DFT results

With HSE06, we obtain for Ti2Cr2C3 [C2/m] a density of states within about 0.2 eV of the Fermi energy of 0.486 states/eV per atom.

Calculations on Sn at the Sb position (Sn_Sb) in CSb2Sc4 [I4/mmm, tetragonal] (substitution level 1/10) with r²SCAN+SOC (remark: doubtful: it includes the strain energy of another functional's geometry) yield an energy of substitution of 0.41 eV.

Calculations on YNiAlGa [Cmc21] with r²SCAN+rVV10 yield an E_form of -0.70 eV per atom.

With PET-OMAD-S (machine-learned potential), we obtain for a HfMgPt2Sr(100) slab [I-4m2, tetragonal] (6.5 Å thick layer) an E_surf of 1.17 J/m².